Calculated properties

DFT (r2SCAN) predicts that Np-237 Mossbauer data on Rb₂K₃NpO₆ [C2/m] has an isomer shift against NpAl2 (Np) of -80 mm/s, a quadrupole coupling (Np) of -16.60 mm/s, a field gradient Vzz (Np) of -8.49 ×10²¹ V/m² and a field gradient's asymmetry (Np) of 0.62.
DFT (r2SCAN) predicts that Ba₄CuRe₂O₁₂ [C2/m] has an energy above hull of 0.0 meV/atom, a cohesive energy of 5.62 eV/atom, a density of 7.43 g/cm³ and a formation energy with spin-orbit coupling of -2.396 eV/atom.
DFT (r2SCAN) gives Sr₂Pd₃P₃ [Immm] an absorption of a small sphere in water (400 to 700 nm) of 17 μm²/μm³ and an absorption of a small sphere in water (700 to 1350 nm) of 9.9 μm²/μm³.
DFT (r2SCAN) predicts that ordered BaMg₀.₈Zn₀.₂ [P4/mmm] has a unscreened plasma energy of free electrons of 3.74 eV, a least unscreened plasma energy over polarisations of 3.46 eV, a lowest plasmon of 7.78 eV, a plasmonic quality −ε1/ε2 at 633 nm of 0.14, a sunlight absorbed by an opaque piece of 41 % and a daylight through a 10 nm film of 35 %.